Simulation summary

Calculations on a (010) slab of BiNbO₄ (bismuth niobate) [C2/c] (5.6 Å thick) with r²SCAN yield a surface energy σ of 0.8 J m-2.

With HSE, we obtain for a substitutional zinc impurity at the nickel site in Ti₄NiCu [P4/mmm] (sublattice concentration 1/4) a density of states within about 0.4 eV of the Fermi energy of 0.479 states/eV per atom.

With r²SCAN, we obtain for a substitutional aluminum impurity at the tin site in La₆Sn₂NO [Fm-3m] (sublattice concentration 1/8) a lattice parameter along the a axis of 10.16 Å, an average nearest-neighbor distance at the 12-coordinate dopant site of 3.565 Å and a volume change per atom of -0.096 %.

With DFT-LDA, we obtain for Cs₄Li₃AgTi₂Te₈ [C2] (remark: doubtful: it includes the strain energy of another functional's geometry) a mixing enthalpy with respect to C222 Cs₂Li₂TiTe₄ and C222 Cs₂Ag₂TiTe₄ of 0.098 meV atom⁻¹.

With rev-vdW-DF2, we obtain for a substitutional zirconium impurity at the hafnium site (next to 6 Se) in ordered HfS₀.₅Se₁.₅ [P3m1] (sublattice concentration 1/8) a substitution energy of 0.0 eV.

With TPSS, we obtain for a substitutional hafnium impurity at the scandium site (6-fold site) in Sc₂Ir [Fd-3m] (sublattice concentration 1/16) a density of states within about 0.4 eV of the Fermi energy of 0.794 states/eV per atom.

Calculations on the (001) CoPt₂ surface [I4₁/amd] (17.2 Å thick) with r²SCAN yield a magnetic moment per atom of 0.9 μB/atom.

With r²SCAN, we obtain for a substitutional mercury impurity at the zinc site in ZnSn₂ [Fm-3m] (sublattice concentration 1/8) a substitution energy of 0.3 eV.

Calculations on a neutral selenium antisite on the palladium site in PdCu₂Se₄ [Imma] (vs. pure elements, 28 atoms/cell) with GGA-PBEsol yield a formation energy of 1.3 eV.

With GGA-PBEsol, we obtain for a neutral aluminum vacancy defect (next to 1 As and 3 Sb) in In₃Al₃As₂Sb₄ [Cm] (vs. pure elements, 36 atoms/cell) (remark: doubtful: it relaxed to a cell whose proportions differ from the given one's by over 8%) a formation energy of 1.4 eV.

With DFT-LDA, we obtain for the (100) Pd₅Se surface [C2/m] (11.5 Å thick) a density of states within about 0.2 eV of the Fermi energy of 0.860 states/eV per atom.

With r²SCAN, we obtain for a substitutional tin impurity at the phosphorus site (4-fold site) in MgP₂ [Cmce] (sublattice concentration 1/24) a theoretical largest spacing between adjacent energy levels near the Fermi level of 0.277 eV and a theoretical highest occupied to lowest unoccupied eigenvalue gap of 0.000 eV.

With r²SCAN+rVV10, we obtain for the (001) CrIr₄ surface [I4/m] (5.7 Å thick) a work function φ of 5.3 eV.

Calculations on Ca₅In [P-1] with PET-OMat-S (machine-learned potential) yield an atomic volume of 38 Å³ per atom.

With r²SCAN, we obtain for the (001) Sc₂TiMnSi₂ surface [P-4m2] (21.1 Å thick) (remark: doubtful) a density of states within about 0.2 eV of the Fermi energy of 0.530 states/eV per atom, a near-EF spin polarization of -23.19 % and a largest on-site spin moment of 3.176 Bohr magnetons.

With BEEF-vdW, we obtain for the (10-10) LaCuIn surface [P-62m] (12.9 Å thick) (remark: doubtful: it includes the strain energy of another functional's geometry) a surface energy σ of 1.0 J m-2.

Calculations on AlGa₂PAs₂ [C2/m] with GFN1-xTB (tight binding) yield a mixing enthalpy with respect to Immm Al₃PAs₂ and Immm Ga₃PAs₂ of -32.97 meV atom⁻¹.

Calculations on TiRu₄Ge₃ [Pmmm] with r²SCAN yield a formation energy from the elements of -0.4 eV per atom.

Calculations on the (010) CaPtSi surface [Pnma] (8.7 Å thick) with GGA-PBEsol yield a density of states within about 0.2 eV of the Fermi energy of 0.464 states/eV per atom.

With r²SCAN, we obtain for Y₄HfC₃N₂ [Cm] a N–neighbour distance averaged over the 6 closest atoms of 2.435 Å and a C–neighbour distance averaged over the 6 closest atoms of 2.478 Å.

Calculations on the (11-20) SrMg₂Zn₂In₂ surface [R-3m] (6.9 Å thick) with PET-MAD-S 1.6 (machine-learned potential) yield a surface energy σ of 0.7 J m-2.

Calculations on NbW [Amm2] with PET-OMAD-S (machine-learned potential) yield an atomic volume of 17 Å³ per atom.

Calculations on a (100) film of Y₈Ti (~10 Å thick ({110} of the parent cubic lattice)) with v2-sregTM yield a density of states within about 0.2 eV of the Fermi energy of 1.710 states/eV per atom.

With r²SCAN, we obtain for NiVO4 [C2/m] a minimum distance between any two atoms of 1.624 Å.

Calculations on a neutral oxygen interstitial defect in Mg₂Rh₄SnGe [P4/mmm] (supercell of 32 atoms) with r²SCAN yield a density of states within about 0.4 eV of the Fermi energy of 0.320 states/eV per atom.

Calculations on a substitutional potassium impurity at the rubidium site in RbBaRhF₆ [F-43m] (sublattice concentration 1/4) with r²SCAN yield a lattice parameter along the a axis of 8.225 Å, an average nearest-neighbor distance at the 12-coordinate dopant site of 2.873 Å and a volume change per atom of -1.008 %.

Calculations on the (10-10) Pb₂Sn₂S₃Se surface [R-3m] (3.6 Å thick) with HISS yield a VBM depth below vacuum of 4.8 eV.

With DFT-LDA, we obtain for Ti₄CoAl₃ [Cm] (remark: doubtful: it includes the strain energy of another functional's geometry) a formation energy from the elements of -0.3 eV per atom.

Calculations on the (010) Sc₂Pt₄AlSi surface [Amm2] (8.8 Å thick) with optB88-vdW yield a work function φ of 4.0 eV.

Calculations on SrCaCo₄Ga₂B₂ [C2] with r²SCAN (remark: doubtful: the cell and its end members may not have kept one structure) yield a mixing enthalpy with respect to F222 SrCaCo₄Ga₄ and F222 SrCaCo₄B₄ of 111.6 meV atom⁻¹.

Calculations on Mo substituting for W in W2Cr2CN3 [P-6m2] (12.5% Mo) with AM05 yield a density of states within about 0.4 eV of the Fermi energy of 0.569 states/eV per atom.

Calculations on Pt₅Sn [C2/m] with HSE03 yield a density of states within about 0.4 eV of the Fermi energy of 0.620 states/eV per atom.